Formula	Space group	System	Method	Remark	Substitution energy [eV]
AsGa$_4$NP$_2$	Pm	Se-on-N substitution, 1 of 4 replaced	GGA-PBEsol	-	-0.75
Co$_3$Si	P6$_3$/mmc	Mg-on-Co substitution, 1 of 18 replaced	PET-OMat-S (machine-learned potential)	-	0.74
gamma′-Co$_3$Ta	-	Hf-on-Co substitution, 1 of 24 replaced	HSE	-	1.07
NiPtW$_6$	P4/mmm	Mn-on-Ni substitution, 1 of 4 replaced	r²SCAN	-	0.55
In$_3$Ni$_2$	P-3m1	Zr-on-In substitution (11-fold site), 1 of 27 replaced	HSE	doubtful	-0.13
ordered Ga$_{0.25}$Al$_{0.75}$Sb	Amm2	Te-on-Sb substitution (next to 4 Al), 1 of 16 replaced	WC	doubtful: it includes the strain energy of another functional's geometry	0.43
YAl	Pm-3m	Ta substituting for Y, 1 in 16	MS0	-	2.36
Ba2Au2SnAs	P-6m2	Ga substituting for As, 1 in 4	vdW-DF3-opt2	doubtful: it includes the strain energy of another functional's geometry	0.85
Ag$_2$Al$_7$Y$_3$	C2/m	Ni-on-Al substitution (6-fold site), 1 of 21 replaced	PET-OMat-S (machine-learned potential)	-	-0.31
Al$_2$GaIn$_4$P$_7$	Imm2	Se-on-P substitution (site 3 of 7), 1 of 14 replaced	MACE-MPA-0 (machine-learned potential)	-	-0.18
Al$_2$IrRu$_3$Ti$_2$	P4/mmm	Mo-on-Ru substitution (next to 4 Al and 4 Ti), 1 of 12 replaced	N12	doubtful: it includes the strain energy of another functional's geometry	2.09
B$_4$Ta$_3$W$_3$	Cm	N-on-B substitution (site 1 of 3), 1 of 12 replaced	SevenNet-l3i5 (machine-learned potential)	-	1.50
LiGaSi2O6	C2/c	Sb substituting for Si, 1 in 8	PBEsol+D3(BJ)	doubtful: it includes the strain energy of another functional's geometry	7.05
D88 Si$_3$Zr$_5$	-	Nb-on-Zr substitution (8-fold site), 1 of 20 replaced	GGA-PBEsol	-	0.12
P$_3$Pd$_6$Y$_2$	P31m	Ta-on-Y substitution, 1 of 6 replaced	HSE	doubtful: it includes the strain energy of another functional's geometry	3.49
chalcopyrite CdP$_2$Si	-	Ga-on-Si substitution, 1 of 8 replaced	r²SCAN	-	0.72